Simulation summary

Within rev-vdW-DF2, PtLaAs [P6$_{3}$/mmc] is found to have a near-Fermi-level density of states (DOS, window half-width ≈ 0.4 eV) of 0.344 states/eV per atom.
Within MS-PBEl, a neutral missing Ir atom in RhIrW$_{2}$ [I4/mmm] (32-atom host supercell, chemical potentials taken from the elemental phases) (remark: doubtful: it includes the strain energy of another functional's geometry) is found to have a defect formation energy of 4.35 eV.
a (10$\bar{1}$0)-oriented WTaGe surface [P$\bar{6}$2m] (12.2 Å slab) was studied in v2-sregTM, where its near-Fermi-level density of states (DOS, window half-width ≈ 0.2 eV) equals 0.537 states/eV per atom.
Fe$_{4}$Mn$_{3}$ [I4/mmm] was studied in PBEsol, where its cell volume per atom equals 10.7 Å³/atom.
a (0 1 0)-oriented Ga$_{4}$Au$_{2}$Sr$_{3}$ surface [C2/m] (4.5 Å slab) was studied in PBEsol, where its WF equals 2.81 eV.
ordered Ga$_{0.4}$Al$_{0.6}$As$_{0.2}$Sb$_{0.8}$ [Cm] was studied in rMS-RPBEl, where its computed minimum direct band gap equals 0.674 eV.
a (11$\bar{2}$0)-oriented CoFe$_{2}$Mn surface [P$\bar{6}$m2] (4.9 Å slab) was studied in HSE06 (remark: doubtful), where its WF equals 3.83 eV.
Within PBEsol, a Ba-on-Rb substitution in LiRbTe [P4/nmm] (1 of 16 replaced) (remark: doubtful) is found to have a total magnetic moment per cell of 0.250 Bohr magnetons and a highest spin moment of any atom of 0.060 Bohr magnetons.
A 2D form of AlInSe$_{3}$ was studied in r2SCAN (remark: doubtful), where its electron affinity equals 5.00 eV.
Within SevenNet-0 (machine-learned potential), LaPrAg2O5 [Cm] is found to have a VRH shear modulus G of 30.78 GPa, a Young's modulus (Voigt–Reuss–Hill average) of 81.71 GPa, an ω$_{max}$(Γ) of the simulation cell of 470.6 cm⁻¹, a polycrystalline Poisson's ratio ν (Hill average) of 0.327, a longitudinal acoustic velocity (polycrystalline average) of 4.186 km/s and a S-wave velocity of the polycrystalline material of 2.121 km/s.
Within r2SCAN, neutral Sb on the As site (site 3 of 3) in ordered InAs$_{0.875}$Sb$_{0.125}$ [P$\bar{4}$m2] (32-atom host supercell, chemical potentials taken from the elemental phases) is found to have a defect formation energy of 0.40 eV.
Within r2SCAN, Cu$_{2}$CoLa$_{6}$Ba$_{3}$ [P$\bar{3}$1m] is found to have a cell volume per atom of 39.0 Å³/atom.